With DFT (r2SCAN), we obtain for B₁₆Nb₁₅Os [Cmm2, #35] a compression modulus of 275 GPa. Calculations on Ca₇CuNi₁₂O₃₂ [Cm, #8] with r2SCAN+U yield a compression modulus of 145 GPa. Calculations on Cs2AgTaS4 [Fddd] with DFT (r2SCAN) yield a compression modulus of 16 GPa. With DFT (r2SCAN), we obtain for MoSb₄Zr [Cm, #8] a compression modulus of 94 GPa. Calculations on CuPbSe₃Tb [Pnma, #62] with r2SCAN+rVV10 yield a compression modulus of 56 GPa. With DFT (r2SCAN), we obtain for HfCrAl6 [P4/mmm] a compression modulus of 107 GPa. With r2SCAN+rVV10, we obtain for SSe₃Ti₃ [Cm, #8] a compression modulus of 74 GPa. With DFT (r2SCAN), we obtain for NiPt₂ [I4/mmm, #139] a compression modulus of 247 GPa.